First-principles data

Calculations on the Mg2CdSe2Te(100) surface [Cmc21] (6.5 Å film) with DFT-PBEsol yield an ionization potential of 5.81 eV.
With rVV10, we obtain for a sheet of Mo2S2SeTe [C2/m] (3 layers) an average electron effective mass of 0.63 m_e.
With DFT-r2SCAN, we obtain for the Ru2CoAl3(100) surface [P4/nmm] (6.2 Å film) (remark: doubtful: it includes the strain energy of another functional's geometry) a surface energy of 2.41 J/m².
With DFT-PBEsol, we obtain for the Ti3Se4(110) surface [C2/m] (6.7 Å film) a density of states N(E) averaged over approximately E_F ± 0.2 eV of 0.876 states/eV per atom.